DFT results

With r²SCAN, we obtain for CoZn3 [P63/mmc] an average Co Bader charge of -0.12 e and an average Zn Bader charge of 0.04 e.

With r2SCAN+U, we obtain for Ac2FeCrO6 [P4/mmm, no. 123] an average Fe Bader charge of 1.90 e, an average Cr Bader charge of 1.85 e, an average Ac Bader charge of 2.28 e and an average O Bader charge of -1.38 e.

Calculations on CeTh2N4 [Pbam, no. 55] with r²SCAN yield an average Ce Bader charge of 2.07 e, an average Th Bader charge of 2.36 e and an average N Bader charge of -1.70 e.

Calculations on MnSc2ZrS6 [R3, no. 146] with r²SCAN yield an average Mn Bader charge of 1.32 e, an average Sc Bader charge of 1.89 e, an average Zr Bader charge of 2.21 e and an average S Bader charge of -1.22 e.

With r²SCAN, we obtain for FeCo7 [P4/mmm, no. 123] an average Fe Bader charge of 0.28 e and an average Co Bader charge of -0.04 e.

With r²SCAN, we obtain for Nb6Pd5Au [Immm, no. 71] an average Nb Bader charge of 0.91 e, an average Pd Bader charge of -0.86 e and an average Au Bader charge of -1.12 e.

Calculations on HfZrNi [Ima2, no. 46] with r²SCAN yield an average Hf Bader charge of 0.65 e, an average Zr Bader charge of 0.87 e and an average Ni Bader charge of -1.51 e.

Calculations on K4Pu3ZrS8 [R-3m, no. 166] with r2SCAN+rVV10 yield an average K Bader charge of 0.80 e, an average Pu Bader charge of 1.74 e, an average Zr Bader charge of 2.14 e and an average S Bader charge of -1.32 e.

Calculations on CuAuIn2 [Amm2] with r²SCAN yield an average Cu Bader charge of -0.19 e, an average Au Bader charge of -0.92 e and an average In Bader charge of 0.55 e.

With r²SCAN, we obtain for WCrRhIr [Pmmm, no. 47] an average W Bader charge of 0.83 e, an average Cr Bader charge of 0.85 e, an average Rh Bader charge of -0.62 e and an average Ir Bader charge of -1.05 e.

Calculations on C15H19AgBrN3O [P-1, no. 2] with r2SCAN+rVV10 yield an average Ag Bader charge of 0.41 e, an average C Bader charge of 0.23 e, an average O Bader charge of -1.22 e, an average N Bader charge of -1.00 e, an average H Bader charge of 0.05 e and an average Br Bader charge of -0.60 e.

With r²SCAN, we obtain for Y6IrO12 [R-3] an average Y Bader charge of 2.24 e, an average Ir Bader charge of 2.31 e and an average O Bader charge of -1.31 e.